First-principles data

BiSbS3 (space group Cm, monoclinic) by PET-MAD-S 1.6+D3(BJ) (machine-learned potential) => heat of formation -0.42 eV/atom
HfCo2Si (space group P4/mmm), (110) surface, 5.9 Å film by PBEsol => average DOS within approximately ±0.2 eV of the Fermi level 0.763 states/eV per atom
CdMgSSe (space group P3m1, trigonal), (11-20) slab, 4.2 Å film by PBE => nearest-neighbor distance averaged over all atoms 2.449 Å, geometric slab thickness excluding atomic radii 2.787 Å, shortest interatomic distance 2.381 Å
In3Al4P3As4 (space group R3m), Si substituting for P (site 3 of 3), 1 in 12 by PBE (remark: doubtful) => calculated largest gap near E_F 0.890 eV
BN (space group Fmm2), neutral N vacancy, 24-atom cell, B-rich by LDA (remark: doubtful: it includes the strain energy of another functional's geometry) => E_form 5.51 eV
Pd, film, in (10-10) orientation,, about 14 Å thick by PBE => E_vac − E_F 5.20 eV
MgZnTe2 (space group Pmc21), (110) surface, 11.6 Å film by PBE => CBM depth below vacuum 3.55 eV
MgS2 (space group R-3m, rhombohedral) by PBEsol => calculated bandgap energy 0.89 eV